an adlayer of ScCp on Sc/Si-terminated ScSi(010) (axes c < a < b), 1.16 nm² cell
functional: rev-vdW-DF2
remark: lies above a mixture of thinner and denser layers in rev-vdW-DF2
WF at 1.7 per nm²: 3.03 eV
WF at 2.6 per nm²: 3.02 eV

clean Ru(0001), reaction Hf(NO3)4 → HfN4O12* (with its ring open) at a full inhibitor layer of aniline (bound by aniline → C6H6N* + ½ H2; 1.9 per nm²), less one molecule per cell,, at a gas pressure of 10 Pa, in a 1.57 nm² simulation cell
functional: transition-state theory on optB88-vdW//r²SCAN+rVV10
remark: not checked against measurements; from a constrained structure, not a true saddle; with estimated vibrations
log10 of the reaction probability per surface collision at 250 °C: 0.0